First-principles data

formula  case  method  remark  result
amorphous In-Ga-Zn oxide (In:Ga:Zn = 3:1:1)  O atom (bonded to 1 In and 2 Zn; 3.64 Å from the defect) at interstitial H (charge -1; as a hydroxyl; nearest metals Zn at 2.4 Å, In at 2.6 Å, Ga at 2.6 Å, In at 2.7 Å and In at 2.9 Å)  r2SCAN meta-GGA  such values missed their lab check; a learned potential made the glass; metals trap two of the electrons, and in HSE06 such forms are almost never as stable as charge +1; includes a lasting rearrangement of the glass  electric quadrupole coupling constant C_Q of the O-17 nucleus 3.99 MHz; EFG asymmetry parameter η 0.44
a-InGaZnO (In:Ga:Zn = 1:4:1)  O atom (bonded to 2 Ga and 1 Zn at 1.82 to 1.93 Å), no defects, quench #8  LAK on r2SCAN geometries  such values missed their lab check; a learned potential made the glass  electric quadrupole coupling constant C_Q of the O-17 nucleus 4.09 MHz
amorphous Ga-Zn mixed oxide with a molar Ga-to-Zn ratio of 5:1  O atom (bonded to 3 Ga; 3.53 Å from the defect) at interstitial H (charge -1; as H on metal; nearest metals Ga at 1.6 Å, Ga at 1.6 Å, Ga at 2.9 Å, Ga at 3.0 Å and Ga at 3.3 Å)  LAK on r2SCAN geometries  such values missed their lab check; a learned potential made the glass; usually not the lowest form at this charge  electric quadrupole coupling constant C_Q of the O-17 nucleus 4.65 MHz
amorphous In-Zn mixed oxide with a molar In-to-Zn ratio of 1:1  O atom (bonded to 2 In and 1 Zn; 3.63 Å from the defect) at an O vacancy holding two H (charge 0; as two H on metals; the missing O was bonded to 3 In; nearest metals In at 1.9 Å, In at 2.3 Å, In at 2.4 Å, Zn at 3.2 Å and Zn at 3.3 Å)  HSE06 on r2SCAN geometries  such values missed their lab check; a learned potential made the glass; includes a lasting rearrangement of the glass  electric quadrupole coupling constant C_Q of the O-17 nucleus 3.80 MHz
a-InGaZnO (In:Ga:Zn = 3:2:1)  O atom (bonded to 1 In and 2 Zn; 3.78 Å from the defect) at interstitial H (charge +1; as a hydroxyl; nearest metals Ga at 2.4 Å, Zn at 2.4 Å, Zn at 2.6 Å, In at 2.6 Å and In at 2.7 Å)  LAK on r2SCAN geometries  such values missed their lab check; a learned potential made the glass  electric quadrupole coupling constant C_Q of the O-17 nucleus 6.09 MHz
amorphous In-Ga mixed oxide with a molar In-to-Ga ratio of 2:1  O atom (bonded to 3 In and 1 Ga at 1.86 to 2.41 Å), no defects, quench #4  LAK on r2SCAN geometries  such values missed their lab check; a learned potential made the glass  electric quadrupole coupling constant C_Q of the O-17 nucleus 2.84 MHz
a-InGaZnO₄ (low density, 4.75 g/cc)  O atom (bonded to 1 In and 2 Ga; 2.98 Å from the defect) at an O vacancy with one H 4.3 Å away (charge +1; as H on metal; the missing O was bonded to 2 In and 1 Ga; the metals nearest to the vacant site are Ga at 1.9 Å, In at 2.4 Å, In at 2.9 Å, Zn at 3.3 Å and Zn at 4.0 Å)  LAK on r2SCAN geometries  such values missed their lab check; a learned potential made the glass  electric quadrupole coupling constant C_Q of the O-17 nucleus 4.51 MHz
amorphous In-Ga mixed oxide with a molar In-to-Ga ratio of 1:2  O atom (bonded to 3 Ga; 3.55 Å from the defect) at an O vacancy (charge 0; the missing O was bonded to 2 In and 2 Ga; nearest metals Ga at 1.5 Å, In at 1.8 Å, In at 2.2 Å, Ga at 2.5 Å and Ga at 3.7 Å)  HSE06 on r2SCAN geometries  such values missed their lab check; a learned potential made the glass  electric quadrupole coupling constant C_Q of the O-17 nucleus 6.25 MHz
a-InGaZnO (In:Ga:Zn = 10:1:1)  O atom (of a hydroxyl; neighbours Zn at 2.00 Å (which has 5 O), In at 2.24 Å (6 O), In at 2.32 Å (6 O); H at 0.990 Å; 0.99 Å from the defect) at interstitial H (charge +1; as a hydroxyl; nearest metals Zn at 2.5 Å, In at 2.8 Å, In at 2.9 Å, In at 3.0 Å and In at 3.0 Å)  LAK on r2SCAN geometries  such values missed their lab check; a learned potential made the glass; the structure isn't a minimum in HSE06; includes a lasting rearrangement of the glass  electric quadrupole coupling constant C_Q of the O-17 nucleus -6.03 MHz; EFG asymmetry parameter η 0.07
amorphous Ga-Zn mixed oxide with a molar Ga-to-Zn ratio of 2:1  O atom (bonded to 3 Ga at 1.85 to 1.95 Å), no defects, quench #7  r2SCAN with semicore states  such values missed their lab check; a learned potential made the glass  electric quadrupole coupling constant C_Q of the O-17 nucleus 5.37 MHz
amorphous In-Ga mixed oxide with a molar In-to-Ga ratio of 1:1  O atom (bonded to 1 In and 2 Ga; 2.31 Å from the defect) at an O vacancy (charge 0; the missing O was bonded to 2 In and 2 Ga; nearest metals Ga at 1.3 Å, In at 1.9 Å, In at 2.2 Å, Ga at 2.6 Å and Ga at 3.6 Å)  LAK on r2SCAN geometries  such values missed their lab check; a learned potential made the glass  electric quadrupole coupling constant C_Q of the O-17 nucleus 5.11 MHz
amorphous Ga-Zn mixed oxide with a molar Ga-to-Zn ratio of 1:5  O atom (bonded to 4 Zn; 3.37 Å from the defect) at an O vacancy (charge +2; the missing O was bonded to 1 Ga and 3 Zn; nearest metals Zn at 1.8 Å, Zn at 2.1 Å, Zn at 2.3 Å, Ga at 2.5 Å and Zn at 3.2 Å)  HSE06 on r2SCAN geometries  such values missed their lab check; a learned potential made the glass  electric quadrupole coupling constant C_Q of the O-17 nucleus 2.68 MHz
amorphous In-Ga oxide (In:Ga = 1:5)  O atom (bonded to 3 In and 1 Ga; 3.08 Å from the defect) at interstitial H (charge -1; as H on metal; nearest metals Ga at 1.6 Å, Ga at 1.9 Å, Ga at 2.6 Å, Ga at 2.9 Å and Ga at 3.0 Å)  r2SCAN meta-GGA  such values missed their lab check; a learned potential made the glass; usually not the lowest form at this charge  electric quadrupole coupling constant C_Q of the O-17 nucleus -2.94 MHz; EFG asymmetry parameter η 0.43
a-InGaZnO (In:Ga:Zn = 1:1:4)  O atom (bonded to 1 In and 3 Zn; 3.03 Å from the defect) at an O vacancy with one H 3.6 Å away (charge -1; as H on metal; the missing O was bonded to 2 In and 2 Zn; the metals nearest to the vacant site are In at 1.8 Å, In at 2.1 Å, Zn at 2.3 Å, Zn at 2.4 Å and In at 3.5 Å)  r2SCAN meta-GGA  such values missed their lab check; a learned potential made the glass; it may ionize in a larger cell; metals trap two of the electrons, and in HSE06 such forms are almost never as stable as charge +1; the sign means little, as η is near 1  electric quadrupole coupling constant C_Q of the O-17 nucleus -1.93 MHz; EFG asymmetry parameter η 0.90
amorphous In-Zn mixed oxide with a molar In-to-Zn ratio of 1:2  O atom (bonded to 1 In and 3 Zn; 2.95 Å from the defect) at interstitial H (charge +1; as a hydroxyl; nearest metals Zn at 2.5 Å, Zn at 2.5 Å, Zn at 2.7 Å, Zn at 2.7 Å and In at 2.8 Å)  HSE06 on r2SCAN geometries  such values missed their lab check; a learned potential made the glass; the sign means little, as η is near 1  electric quadrupole coupling constant C_Q of the O-17 nucleus 1.38 MHz
amorphous In-Zn mixed oxide with a molar In-to-Zn ratio of 1:3  O atom (bonded to 1 In and 3 Zn; 3.44 Å from the defect) at an O vacancy (charge 0; the missing O was bonded to 4 Zn; nearest metals Zn at 1.6 Å, Zn at 1.8 Å, Zn at 1.9 Å, Zn at 2.1 Å and Zn at 3.5 Å)  LAK on r2SCAN geometries  such values missed their lab check; a learned potential made the glass  electric quadrupole coupling constant C_Q of the O-17 nucleus -2.21 MHz
amorphous In-Ga mixed oxide with a molar In-to-Ga ratio of 3:1  O atom (bonded to 2 In and 1 Ga; 2.59 Å from the defect) at an O vacancy holding one H (charge +1; as H on metal; the missing O was bonded to 3 In and 1 Ga; nearest metals In at 2.0 Å, In at 2.4 Å, Ga at 2.5 Å, In at 2.6 Å and In at 2.8 Å)  r2SCAN meta-GGA  such values missed their lab check; a learned potential made the glass; includes a lasting rearrangement of the glass  electric quadrupole coupling constant C_Q of the O-17 nucleus 5.16 MHz; EFG asymmetry parameter η 0.34
amorphous Ga-Zn mixed oxide with a molar Ga-to-Zn ratio of 1:1  O atom (bonded to 2 Ga and 2 Zn; to 2 Ga and 1 Zn without the defect; 3.39 Å from the defect) at an O vacancy holding one H (charge -1; as H on metal; the missing O was bonded to 2 Ga and 1 Zn; nearest metals Ga at 1.2 Å, Ga at 1.8 Å, Zn at 2.1 Å, Ga at 3.4 Å and Ga at 3.7 Å)  LAK on r2SCAN geometries  such values missed their lab check; a learned potential made the glass; metals trap two of the electrons  electric quadrupole coupling constant C_Q of the O-17 nucleus 2.83 MHz
In₂O₃ (amorphous)  O atom (bonded to 4 In; 3.56 Å from the defect) at an O vacancy (charge 0; the missing O was bonded to 4 In; nearest metals In at 2.0 Å, In at 2.2 Å, In at 2.5 Å, In at 2.5 Å and In at 3.4 Å)  r2SCAN meta-GGA  such values missed their lab check; a learned potential made the glass; it may ionize in a larger cell  electric quadrupole coupling constant C_Q of the O-17 nucleus -3.25 MHz; EFG asymmetry parameter η 0.89
a-InGaZnO (In:Ga:Zn = 2:1:1)  O atom (bonded to 1 In, 2 Ga and 1 Zn; 2.73 Å from the defect) at interstitial H (charge -1; as H on metal; nearest metals Ga at 1.6 Å, In at 2.6 Å, Ga at 2.7 Å, Zn at 2.7 Å and Ga at 2.8 Å)  LAK on r2SCAN geometries  such values missed their lab check; a learned potential made the glass; usually not the lowest form at this charge  electric quadrupole coupling constant C_Q of the O-17 nucleus -1.71 MHz
Ga₂O₃ (amorphous)  O atom (bonded to 3 Ga; 2.84 Å from the defect) at an O vacancy holding one H (charge +1; as H on metal; the missing O was bonded to 3 Ga; nearest metals Ga at 1.9 Å, Ga at 2.1 Å, Ga at 2.1 Å, Ga at 3.0 Å and Ga at 3.2 Å)  r2SCAN meta-GGA  such values missed their lab check; a learned potential made the glass  electric quadrupole coupling constant C_Q of the O-17 nucleus 5.55 MHz; EFG asymmetry parameter η 0.24
amorphous In-Zn mixed oxide with a molar In-to-Zn ratio of 1:5  O atom (bonded to 2 In and 2 Zn; 2.91 Å from the defect) at interstitial H (charge -1; as H on metal; nearest metals In at 1.8 Å, Zn at 2.7 Å, In at 2.8 Å, Zn at 2.9 Å and Zn at 2.9 Å)  r2SCAN meta-GGA  such values missed their lab check; a learned potential made the glass; usually not the lowest form at this charge; includes a lasting rearrangement of the glass  electric quadrupole coupling constant C_Q of the O-17 nucleus -3.06 MHz; EFG asymmetry parameter η 0.49
a-InGaZnO (In:Ga:Zn = 2:3:1)  O atom (bonded to 3 In and 1 Zn; 2.97 Å from the defect) at an O vacancy (charge 0; the missing O was bonded to 1 In and 2 Ga; nearest metals Ga at 1.7 Å, Ga at 1.8 Å, In at 2.6 Å, In at 3.2 Å and Zn at 3.5 Å)  LAK on r2SCAN geometries  such values missed their lab check; a learned potential made the glass  electric quadrupole coupling constant C_Q of the O-17 nucleus 2.10 MHz
a-InGaZnO (In:Ga:Zn = 2:1:3)  O atom (bonded to 1 Ga and 2 Zn at 1.86 to 1.92 Å), no defects, quench #3  LAK on r2SCAN geometries  such values missed their lab check; a learned potential made the glass  electric quadrupole coupling constant C_Q of the O-17 nucleus 3.98 MHz